crystal; system; method; remark; result
Ga in place of Ge at the interface of NiGe(001) on Ge(001); 1.03×10¹⁴ per cm²; hybrid DFT (HSE06); "the contact is strongly strained; an idealized interface; the same calculation in r2SCAN failed its lab check"; "dopant segregation energy (interface minus Ge bulk) -0.77 eV; interfacial segregation energy relative to bulk NiGe -0.29 eV; impurity energy in bulk NiGe relative to bulk germanium -0.48 eV"
Se in place of Si at the interface of WSi2(110) on Si(001); 1.12×10¹⁴ per cm²; DFT (r2SCAN); "the reference site may not be converged; an idealized interface; this method failed its lab check"; "dopant segregation energy (interface minus Si bulk) -1.98 eV; interfacial segregation energy relative to bulk WSi2 -2.91 eV; impurity energy in bulk WSi2 relative to bulk silicon 0.92 eV"
aluminum substituted for gallium or indium at the interface between In0.5Ga0.5As and the InP(001) substrate; 1.43×10¹⁴ cm⁻²; hybrid DFT (HSE06); -; "interfacial segregation energy relative to bulk InP -0.02 eV; interfacial segregation energy relative to bulk In0.5Ga0.5As -0.16 eV; energy of partitioning from InP into In0.5Ga0.5As 0.13 eV; change in the band offsets of In0.5Ga0.5As relative to InP 0.01 eV"
tellurium impurity on the Si site at a graded Si(001)/SiO2 interface; 1.69×10¹⁴ cm⁻²; hybrid DFT (HSE06); "another sort of site lies lower; a lone dopant may differ; an idealized interface; this method failed its lab check"; "dopant segregation energy (interface minus Si bulk) -0.88 eV; dopant-induced potential step at the SiO2/Si interface (positive when SiO2 bands rise relative to Si) -0.11 eV"
substitutional S on the Ge/Si site at the NiSi0.5Ge0.5(010)/Si0.5Ge0.5(001) interface; 1.62×10¹⁴ cm⁻²; hybrid DFT (HSE06); "a lone dopant may differ; an idealized interface; the same calculation in r2SCAN failed its lab check"; "interfacial segregation energy relative to bulk Si0.5Ge0.5 -1.54 eV; interfacial segregation energy relative to bulk NiSi0.5Ge0.5 -0.64 eV; energy of partitioning from Si0.5Ge0.5 into NiSi0.5Ge0.5 -0.90 eV; dopant-induced shift of the electron Schottky barrier -0.01 eV"
substitutional C on the Ge/Si site at the NiSi0.5Ge0.5(10-1)/Si0.5Ge0.5(111) interface; 0.94×10¹⁴ cm⁻²; DFT (r2SCAN); "another sort of site lies lower; a nearly equal site gives another shift; an idealized interface; this method failed its lab check"; "interfacial segregation energy relative to bulk Si0.5Ge0.5 -0.46 eV; interfacial segregation energy relative to bulk NiSi0.5Ge0.5 -1.56 eV; dopant-induced shift of the electron Schottky barrier 0.00 eV"
Mo in place of Co at the interface of CoSi2(001) on Si0.5Ge0.5(001); 0.81×10¹⁴ per cm²; DFT (r2SCAN); "the contact is strongly strained; an idealized interface; this method failed its lab check"; interfacial segregation energy relative to bulk CoSi2 0.22 eV
MoSi2(110)/Si(111) interface with interstitial H; 1.95×10¹⁴ cm⁻²; hybrid DFT (HSE06); "the contact is strongly strained; an idealized interface; the same calculation in r2SCAN failed its lab check"; "dopant segregation energy (interface minus Si bulk) -1.72 eV; interfacial segregation energy relative to bulk MoSi2 -1.31 eV; impurity energy in bulk MoSi2 relative to bulk silicon -0.41 eV"
Ti5Si3(10-11)/Si(001) contact with Te dopant atoms on interfacial Si sites; 1.69×10¹⁴ cm⁻²; DFT (r2SCAN); "the contact is strongly strained; a lone dopant may differ; an idealized interface; this method failed its lab check"; "dopant segregation energy (interface minus Si bulk) -1.25 eV; interfacial segregation energy relative to bulk Ti5Si3 -0.38 eV"
C49-TiSi2(010)/Si(001) interface with Mo substituted for Ti; 1.69×10¹⁴ cm⁻²; DFT (r2SCAN); "the contact is strongly strained; an idealized interface; this method failed its lab check"; E_interface − E_bulk(C49-TiSi2) of the dopant -0.85 eV
H as an interstitial at the interface of NiSi(212) on Si(001); 1.69×10¹⁴ per cm²; DFT (r2SCAN); "a nearly equal site gives another shift; the contact is strongly strained; an idealized interface; this method failed its lab check"; "dopant segregation energy (interface minus Si bulk) -1.42 eV; interfacial segregation energy relative to bulk NiSi -0.72 eV; impurity energy in bulk NiSi relative to bulk silicon -0.70 eV"
Y in place of Co at the interface of CoSi2(001) on Si(001), sevenfold; 1.69×10¹⁴ per cm²; hybrid DFT (HSE06); "another sort of site lies lower; the contact is strongly strained; a lone dopant may differ; an idealized interface; the same calculation in r2SCAN failed its lab check"; interfacial segregation energy relative to bulk CoSi2 -4.42 eV